First-principles data

Ni3Sn in P63/mmc / r²SCAN, from the Fermi surface / mean plasma frequency: 4.10 eV
LaCuSb2 in P4/nmm / r²SCAN+rVV10, from the Fermi surface / mean plasma frequency: 4.84 eV
tetragonal TaTi$_{2}$Si in I$\bar{4}$ / r²SCAN, from the Fermi surface / mean plasma frequency: 1.23 eV
monoclinic IrNiLuB in C2 / PBE, from the Fermi surface / mean plasma frequency: 2.19 eV